Calculated properties

- triclinic C6H6In2Br2Se4 (P-1, No. 2), P = 1 GPa: r2SCAN+D4 electron effective mass 0.75 m_e
- FeIr4In3 (P4/mmm): WC magnetization M 0.5 μB per atom
- hexagonal Ge2Ni3Ta (P6_3/mmc, No. 194): PBEsol DOS near E_F (about ±0.4 eV) 0.583 states/eV per atom
- Mn6Te5S (R32): PBEsol (remark: not the ground state) theoretical VBM–CBM gap 0.0 eV
- orthorhombic AlGeO5Y (Pbam, No. 55), +2.25% shear, axes [100] and [001]: PBEsol strain energy E_s 1.783 meV/atom, τ_shear 2.406 GPa
- orthorhombic NiRu5W2 (Amm2, No. 38), (001) plane strained biaxially by -1%: PET-MAD-S 1.6 (machine-learned potential) V/N 13 Å^3/atom
- In3GaAs2Sb2 (P3m1): HSE06 (remark: doubtful: it includes the strain energy of another functional's geometry) formation energy -0.2 eV per atom
- tetragonal Cu2O5Se2Sr3Y2 (I4/mmm, No. 139): SevenNet-l3i5 (machine-learned potential) (remark: without LO-TO splitting) highest phonon wavenumber at q = 0 (without LO–TO splitting) 645 1/cm
- SnHgSe2, sheet: PBEsol lattice parameter along the a axis 4.216 Å, mean NN distance 2.671 Å, thickness between the outermost atoms 5.016 Å
- In4MnPd5 (P4/mmm), on the lattice of Mg4MnPd5: PBEsol (remark: doubtful: two programs disagree under PBEsol) magnetization M 0.4 μB per atom
- trigonal Ga2NiRu3 (P-3m1, No. 164): RPA@PBEsol (remark: doubtful: it includes the strain energy of another functional's geometry) formation energy -0.2 eV per atom
- tetragonal Mo2NiRh (P4/mmm, No. 123): MACE-MPA-0 (machine-learned potential) formation energy -0.1 eV per atom
- tetragonal ordered Si0.5Sn0.5 (P4_122, No. 91), +1.8% shear, axes [100] and [001]: HSE06 theoretical VBM–CBM gap 0.4 eV
- Ge3As2Sb (C2/m), +3% biaxial strain in the (001) plane: HSEsol theoretical lowest direct bandgap 0.715 eV
- tetragonal Al8Cu2Ni3Rh3 (P4/mmm, No. 123): SCAN (remark: doubtful: it includes the strain energy of another functional's geometry) formation energy -0.9 eV per atom
- K2AlF6 (P-3m1), at 20 GPa: r2SCAN lattice parameter along the a axis 5.200 Å, unit-cell parameter c 4.035 Å, crystallographic density D_x 3.852 g/cm³, mean NN distance 1.922 Å, shortest F–X distance (X in the first shell) 1.761 Å, distance from fluorine to the furthest atom in its first coordination sphere 1.761 Å
- cubic IrMoNb2 (Fm-3m, No. 225): PET-OMat-S (machine-learned potential) formation energy -0.3 eV per atom
- monoclinic CCl3F3Ge (C2/m, No. 12), uniaxial [100] strain of +1%: LDA theoretical lowest direct bandgap 4.628 eV
- Y5Rh2O12 (C2/m), at 4 GPa: PBEsol (remark: doubtful: the smearing may have much effect on the result) magnetization M 0.1 μB per atom
- InGaB2As4 (Cm), at 2.5 GPa: PBEsol (remark: doubtful: the gap is so narrow that the bands may be crossed or inverted) theoretical VBM–CBM gap 0.1 eV
- tetragonal Ca2N2Ni (I4/mmm, No. 139): r2SCAN highest spin magnetic moment among all atomic sites 1.073 μB
- Pb3HgS4 (P4/mmm): PET-MAD-S 1.6 (machine-learned potential) single-crystal elastic constant C44 17.46 GPa, Hill-averaged Poisson ratio 0.310, v_L (polycrystal) 3.445 km/s, transverse sound velocity v_t of the polycrystalline aggregate 1.808 km/s, Debye temperature derived from elastic moduli 204.6 K
- rhombohedral Co3NiZr2 (R-3m, No. 166), (10-10) plane strained biaxially by +1.5%: mBEEF DOS near E_F (about ±0.2 eV) 1.252 states/eV per atom
- hexagonal MoN2Ti (P6_3/mmc, No. 194), +2.25% shear, axes [1-100] and [0001]: vdW-DF-cx theoretical VBM–CBM gap 0.0 eV